formula  case  theory  remark  result
non-crystalline GeO₂  reaction Ge-O + HF → Ge-F + H-O of one molecule with one Ge-O bond, at one 1.73 Å bond picked for a low transition state, with the attacked Ge bonded to 4 O, and the leaving O to 2 Ge at an angle of 130° to the bond  r2SCAN+rVV10  this method missed its lab check on reaction energies; a learned potential made the glass; other bonds change too; the attacked bond doesn't fully break  reaction energy (from the free gas and the empty glass, negative if favourable) -0.45 eV
the reaction CH3NHC* → CH2NHC* + H* on Si-terminated CoSi2(111)  -  rev-vdW-DF2  not checked against measurements  reaction energy (each species adsorbed separately) 0.09 eV
the reaction SiH4* → SiH3* + H* on Si-terminated PtSi(011) (axes b < a < c)  -  optB88-vdW//rev-vdW-DF2  not checked against measurements  reaction energy (each species adsorbed separately) -1.26 eV
CCHCHC* dissociation to 2 CHC* on the Si termination of NbSi₂(10-12)  -  rev-vdW-DF2  not checked against measurements  reaction energy (each species adsorbed separately) 0.02 eV
amorphous SiO₂ with 4.1 OH per 100 Å² of surface  reaction [C4H9O3P]H* + MoO2Cl2 → [C4H9O3P]MoO2Cl* + HCl at a full inhibitor layer of butylphosphonic acid (bound by BuPO3H2 + OH* → PC4H10O3* + H2O; 3.4 per nm²), less one molecule per cell,, 1.45 nm² cell  r2SCAN+rVV10  not checked against measurements; a chelated product may be lower; one patch of a glass that a learned potential made; the slab has a lower form  reaction energy (from the separated reactants to the adsorbed products) -0.69 eV; reaction energy (from the separated reactants to the separated products) -0.18 eV
reaction Ta(NH3)Cp(CO)* → Ta(NH2)Cp(CO)* + H* on N-terminated ε-TaN(10-11)  -  RPBE//rev-vdW-DF2  this method puts whole depositions too far uphill  reaction energy (each species adsorbed separately) -1.95 eV
surface reaction CHCHCHC(CH)CHC_ads → CCHCHC(CH)CHC_ads + H_ads on single-crystal Rh(111)  -  optB88-vdW//rev-vdW-DF2  not checked against measurements  reaction energy (each species adsorbed separately) -0.07 eV
the reaction CH3CH2CH2* → CH3CH2CH* + H* on Ru(10-15)  -  rev-vdW-DF2  not checked against measurements  reaction energy (each species adsorbed separately) -0.16 eV
bare W(110)  reaction SiMe2(C2H4CF3)(NMe2) → C7H15F3NSi* + H* (by C-H scission; SiMe2(C2H4CF3)(NMe2) = (dimethylamino)dimethyl(3,3,3-trifluoropropyl)silane), 1.13 nm² cell  r2SCAN+rVV10  not checked against measurements  reaction energy (from the separated reactants to the adsorbed products, with the surface annealed) -2.58 eV
the reaction Rh(CH3NC(CH2)NCH3)(CO)2* → Rh(CO)2* + CH3NC(CH2)NCH3* on Si-terminated MnP-type RhSi(011) (axes b < a < c)  -  rev-vdW-DF2  this method puts whole depositions too far uphill  reaction energy (each species adsorbed separately) -0.16 eV
surface reaction CH₃N(ads) → CH₂N(ads) + H(ads) on the Mo/N-terminated (001) plane of β-Mo₂N  -  RPBE//rev-vdW-DF2  not checked against measurements  reaction energy (each species adsorbed separately) 0.00 eV
Si0.5Ge0.5(100)-(2×1), with one H on each dimer atom  reaction Si-H* + Ru(tmm)(CO)3 → Si-Ru(CO)3(tmm·H)* (Ru(tmm)(CO)3 = tricarbonyl(trimethylenemethane)ruthenium), 1.22 nm² cell  HSE06-D3(BJ)//r2SCAN+rVV10  not checked against measurements; one random arrangement of the alloy  reaction energy (from the separated reactants to the adsorbed products) -1.04 eV
dissociation of adsorbed MoCl into adsorbed Mo and Cl on Mo(110)  -  rev-vdW-DF2  this method puts whole depositions too far uphill  reaction energy (each species adsorbed separately) -0.30 eV
Si(CH₃)₂(a) → SiCH₃(a) + CH₃(a) on the copper (111) surface  -  optB88-vdW//rev-vdW-DF2  not checked against measurements  reaction energy (each species adsorbed separately) 0.78 eV
NH₂* + O* -> NH* + OH* on Ir (211)  -  RPBE//rev-vdW-DF2  not checked against measurements  reaction energy (each species adsorbed separately) 0.41 eV
*SiH₃SiH₂SiH₂ → *SiH₂SiH₂ + *SiH₃ on the Si-terminated (112) facet of tetragonal-phase WSi₂  -  r2SCAN+rVV10//rev-vdW-DF2  not checked against measurements  reaction energy (each species adsorbed separately) -1.04 eV
amorphous HfO2 with 6.7 OH per nm²  reaction O-H* + Hf(MeCp)2Me2 → O-Hf(MeCp)Me2* + MeCpH (Hf(MeCp)2Me2 = dimethylbis(methylcyclopentadienyl)hafnium), 1.19 nm² cell  rev-vdW-DF2//r2SCAN+rVV10  not checked against measurements; one patch of a glass that a learned potential made  reaction energy (from the separated reactants to the adsorbed products) -1.00 eV; reaction energy (from the separated reactants to the separated products) -0.34 eV; desorption energy of the gaseous product 0.66 eV
reaction Ru(EtCp)* → Ru* + (EtCp)* on Al-terminated RuAl(100)  -  r2SCAN+rVV10//rev-vdW-DF2  this method puts whole depositions too far uphill  reaction energy (each species adsorbed separately) 1.82 eV
IrCl₂* -> IrCl* + Cl* on IrSi(011) with Si termination, in the b < a < c setting  -  optB88-vdW//rev-vdW-DF2  this method puts whole depositions too far uphill  reaction energy (each species adsorbed separately) -0.61 eV
I elimination from adsorbed cyclo[CH(SiI)CHCHCHCH] to adsorbed cyclo[CH(Si)CHCHCHCH] plus adsorbed I on the Si-terminated TaSi₂(10-12) surface  -  rev-vdW-DF2  not checked against measurements; the surface itself rearranges  reaction energy (each species adsorbed separately) -0.70 eV
adsorbed-state dissociation Ti(CH₃CH(CH₃)O)* → Ti* + CH₃CH(CH₃)O* on TiN(100) terminated by both N and Ti  -  r2SCAN+rVV10//rev-vdW-DF2  this method puts whole depositions too far uphill  reaction energy (each species adsorbed separately) 1.44 eV
Co(cyclo[CCHCHCHCH])(CO)₂* dissociation to Co(CO)₂* + cyclo[CCHCHCHCH]* over the Al/Co-terminated (110) facet of CoAl  -  r2SCAN+rVV10//rev-vdW-DF2  this method puts whole depositions too far uphill; the energy of spin polarization is rev-vdW-DF2's; the slab's lower magnetic state isn't used  reaction energy (each species adsorbed separately) 0.92 eV
organosilicate glass (SiCOH) with one methyl group to each Si (modelled as Si22C22O33H66)  reaction Si-O + NH3 → Si-NH2 + H-O of one molecule with one Si-O bond, mean over 3 typical bonds  r2SCAN on r2SCAN+rVV10 geometries  the same calculation in r2SCAN+rVV10 missed its lab check on reaction energies; the glass is a bond-switching model  reaction energy (from the free gas and the empty glass, negative if favourable) 0.70 eV
reaction Ni(acac)2* → Ni(acac)* + acac* on Al/Ni-terminated NiAl(110)  acac: acetylacetonate  optB88-vdW//rev-vdW-DF2  this method puts whole depositions too far uphill  reaction energy (each species adsorbed separately) -0.64 eV